LDA predicts that AlYN2 in P3m1, trigonal (+1.5% uniaxial deformation along [1-100]) has a strain energy per atom of 1.224 meV atom⁻¹ and a uniaxial normal stress (compression negative) of 1.878 GPa.